r²SCAN predicts that the Cu(Au) defect in Au3Ag7Zn (P3, no. 143) (substitution level 1/9) (remark: doubtful) has an electronic DOS in a window of about ±0.4 eV centered on the Fermi energy of 0.242 states/eV per atom.
HSE06 predicts that the Cd(Mg) defect in MgYIn (P31m, no. 157) (substitution level 1/9) has an electronic DOS in a window of about ±0.4 eV centered on the Fermi energy of 0.207 states/eV per atom.
LDA predicts that Ir substituting for Au in Nb3Au2 (I4/mmm) (10% Ir) has an electronic DOS in a window of about ±0.4 eV centered on the Fermi energy of 0.705 states/eV per atom.
SCAN+rVV10 predicts that niobium(II) sulfide (NbS) (P3m1, no. 156) has an electronic DOS in a window of about ±0.4 eV centered on the Fermi energy of 0.577 states/eV per atom.
N12 gives CaAg2Sn (Pmmn, no. 59) an electronic DOS in a window of about ±0.4 eV centered on the Fermi energy of 0.237 states/eV per atom.
HSE06 gives the Mg(Cd) defect (3-fold site) in NaCd4As3 (R-3m, no. 166) (substitution level 1/16) an electronic DOS in a window of about ±0.4 eV centered on the Fermi energy of 0.033 states/eV per atom.
HISS gives a neutral Ru vacancy (site 2 of 2) in Nb5Ru3 (P4/mmm) (32-atom cell) an electronic DOS in a window of about ±0.4 eV centered on the Fermi energy of 0.608 states/eV per atom.
PBEsol gives the neutral P(Mo) defect (site 3 of 4) in TaWMo4P6 (P1, no. 1) (36 atoms per supercell) an electronic DOS in a window of about ±0.4 eV centered on the Fermi energy of 0.423 states/eV per atom.
r²SCAN gives GeSi4C (Imm2, no. 44) an electronic DOS in a window of about ±0.4 eV centered on the Fermi energy of 0.030 states/eV per atom.
r²SCAN gives ordered In4.5Ga0.5Pb (Pmmm, no. 47) (remark: doubtful: the k-mesh, or the interpolation on it, may be too coarse) an electronic DOS in a window of about ±0.4 eV centered on the Fermi energy of 0.382 states/eV per atom.
r²SCAN+SOC predicts that the Zr(Hf) defect in Hf2Mn3Ga (R-3m, no. 166) (substitution level 1/8) has an electronic DOS in a window of about ±0.4 eV centered on the Fermi energy of 0.938 states/eV per atom.
r²SCAN+D3(BJ) gives the neutral Vac(S) defect (site 3 of 4) in Pt4S4Se3Te (Pm, no. 6) (24 atoms per supercell) an electronic DOS in a window of about ±0.4 eV centered on the Fermi energy of 0.268 states/eV per atom.